Calculated properties

Q: What does r2SCAN molecular dynamics give for one impact of a neutral 50 eV Ar atom on α-cristobalite SiO2(101) with 4.9 F per nm² (incident along the normal, on a line that passes 0.67 Å from F 0.9 Å above the top and 1.21 Å from Si 0.6 Å below the top, slab at 0 K) (remark: one trajectory, not a mean)?
A: The maximum depth d_max of Ar below the topmost host atom (negative above it) is 0.07 Å, the minimum projectile–F separation during the impact is 1.40 Å, the minimum projectile–O separation during the impact is 1.91 Å, the minimum projectile–Si separation during the impact is 1.68 Å, the max. recoil KE of any Si slab atom is 12.51 eV and the max. recoil KE of any O slab atom is 5.66 eV.

Task: estimate the r2SCAN molecular dynamics result for one impact of a neutral 25 eV Ar atom on clean (100) surface of TiN (incident along the normal, aimed at a point 0.1 Å from the highest Ti atom, on a line that passes 0.10 Å from Ti 0.2 Å below the top and 0.10 Å from N 2.2 Å below the top, slab at 0 K) (remark: one trajectory, not a mean).
Answer: maximum depth d_max of Ar below the topmost host atom (negative above it) -1.13 Å, minimum projectile–N separation during the impact 2.36 Å, minimum projectile–Ti separation during the impact 1.53 Å, max. recoil KE of any Ti slab atom 13.92 eV and max. recoil KE of any N slab atom 3.03 eV

Q: What does r2SCAN molecular dynamics give for one impact of a neutral 50 eV Ar atom on clean Si0.5Ge0.5(100)-p(2×2) surface with buckled dimers (incident along the normal, on a line that passes 0.68 Å from Ge 4.4 Å below the top and 1.25 Å from Si 5.8 Å below the top, slab at 0 K) (remark: the slab is thin for this impact; one trajectory, not a mean)?
A: The maximum depth d_max of Ar below the topmost host atom (negative above it) is 5.26 Å.

Q: What does r2SCAN molecular dynamics give for one impact of a neutral 50 eV Ar atom on rearranged form of amorphous Al2O3 with F (incident along the normal, aimed at a point 0.1 Å from the middle of the widest gap between the top atoms, on a line that passes 0.39 Å from Al 1.4 Å below the top and 1.55 Å from O 0.9 Å below the top, slab at 0 K) (remark: the slab is thin for this impact; one trajectory, not a mean; a learned potential made the glass)?
A: The maximum depth d_max of Ar below the topmost host atom (negative above it) is 0.57 Å.